{"formula": "ordered Mg₀.₅Cd₀.₅S₀.₅Se₀.₅", "sg": "#156", "xc": "r2SCAN+D4", "theoretical widest DOS gap near the Fermi level EF [eV]": 2.245, "theoretical E_gap (HOMO-LUMO) [eV]": 2.245}
{"formula": "NaAgC2N2", "sg": "R-3m", "case": "Au substituting for Ag, 1 in 4", "xc": "DFT (LDA)", "theoretical widest DOS gap near the Fermi level EF [eV]": 2.244, "theoretical E_gap (HOMO-LUMO) [eV]": 2.244}
{"formula": "Ruddlesden–Popper Sr3Ti2O7", "sg": "I4/mmm", "case": "P substituting for O (site 1 of 3), 1 in 28", "xc": "DFT-PBEsol", "remark": "doubtful", "theoretical widest DOS gap near the Fermi level EF [eV]": 0.891, "experiment": "undoped Sr3Ti2O7 (layered perovskite, I4/mmm): band gap 3.2 eV"}
{"formula": "Zn7SeTe6", "sg": "R3m", "case": "S substituting for Te (site 4 of 6), 1 in 18", "xc": "DFT-PBEsol", "theoretical widest DOS gap near the Fermi level EF [eV]": 0.741, "theoretical E_gap (HOMO-LUMO) [eV]": 0.741}
{"formula": "ordered In₀.₅Ga₀.₅As₀.₃₇₅Sb₀.₆₂₅", "sg": "#25", "xc": "HISS", "theoretical widest DOS gap near the Fermi level EF [eV]": 0.416, "theoretical E_gap (HOMO-LUMO) [eV]": 0.416}
{"formula": "InAl3N3P", "sg": "Pm", "xc": "DFT-HSE06", "theoretical widest DOS gap near the Fermi level EF [eV]": 0.716, "theoretical E_gap (HOMO-LUMO) [eV]": 0.716}
{"formula": "Al2B5N7", "sg": "R3m, No. 160", "case": "Zn-for-B substitution (site 2 of 5), with 20% zinc", "xc": "DFT-HSE06", "remark": "doubtful: the moment doesn't fit the electron count, so bands are partly filled on this k-mesh", "theoretical widest DOS gap near the Fermi level EF [eV]": 1.984, "theoretical E_gap (HOMO-LUMO) [eV]": 0.000, "total spin magnetic moment of the cell [μB]": 0.611, "largest atomic spin magnetic moment [μB]": 0.424}
{"formula": "Li3ScB2O6", "sg": "P21/c", "case": "Zn substituting for B, 1 in 8", "xc": "DFT-HSE06", "theoretical widest DOS gap near the Fermi level EF [eV]": 4.809, "theoretical E_gap (HOMO-LUMO) [eV]": 1.767, "total spin magnetic moment of the cell [μB]": 1, "largest atomic spin magnetic moment [μB]": 0.485}
{"formula": "germanium disulfide", "sg": "#122", "case": "vanadium dopant on a Ge site, site fraction 1/16", "xc": "DFT-r2SCAN", "theoretical widest DOS gap near the Fermi level EF [eV]": 1.015, "theoretical E_gap (HOMO-LUMO) [eV]": 1.015, "experiment": "undoped GeS2 (amorphous): optical gap 3.2 eV (298 K, approximate)"}
{"formula": "ordered Mg₀.₅Hg₀.₅Se", "sg": "#1", "xc": "DFT-HSE06", "theoretical widest DOS gap near the Fermi level EF [eV]": 1.717, "theoretical E_gap (HOMO-LUMO) [eV]": 1.717}
{"formula": "alpha-magnesium sesquicarbide", "case": "Li dopant on a Mg site (LiMg), site fraction 1/16", "xc": "DD-r2SCANH", "remark": "doubtful: the run may have ended in a false, metastable or unconverged electronic or spin state", "theoretical widest DOS gap near the Fermi level EF [eV]": 2.280, "total spin magnetic moment of the cell [μB]": 0.500, "largest atomic spin magnetic moment [μB]": 0.023}
{"formula": "magnesium aluminate spinel", "case": "Fe dopant on an Al site (FeAl), site fraction 1/16", "xc": "DFT-HSE06", "theoretical widest DOS gap near the Fermi level EF [eV]": 2.758, "theoretical E_gap (HOMO-LUMO) [eV]": 2.758, "total spin magnetic moment of the cell [μB]": 1, "largest atomic spin magnetic moment [μB]": 1.055}
{"formula": "Ge9Si7", "sg": "Cm", "case": "neutral Ge vacancy (site 3 of 9), 48-atom cell", "xc": "DFT-HSE06", "theoretical widest DOS gap near the Fermi level EF [eV]": 0.336, "theoretical E_gap (HOMO-LUMO) [eV]": 0.000}
{"formula": "ordered Mg₀.₅Cd₀.₂₅Hg₀.₂₅Te", "sg": "#38", "case": "neutral interstitial Li (Liᵢ), 32-atom simulation cell", "xc": "DFT (LDA)", "theoretical widest DOS gap near the Fermi level EF [eV]": 0.702, "theoretical E_gap (HOMO-LUMO) [eV]": 0.000}
{"formula": "anorpiment (arsenic trisulfide)", "case": "Zn dopant on an As site (ZnAs) (site 1 of 4), site fraction 1/16", "xc": "r2SCAN+D3(BJ)", "theoretical widest DOS gap near the Fermi level EF [eV]": 1.989, "theoretical E_gap (HOMO-LUMO) [eV]": 0.000, "experiment": "undoped As2S3 (orpiment, P21/c): band gap 2.6 eV (approximate)"}
{"formula": "Au1 Hg1 K1 S2", "sg": "#2", "case": "Cd dopant on an Au site (CdAu), site fraction 1/6", "xc": "DFT-HSE06", "theoretical widest DOS gap near the Fermi level EF [eV]": 1.513, "theoretical E_gap (HOMO-LUMO) [eV]": 0.000}